Task: estimate the RPBE result for Al₂O₃ in R-3 (shear strain of +1.5% between the [1-100] and [0001] directions).
Answer: E(ε) − E(0) 0.650 meV/atom and shearing stress 1.329 GPa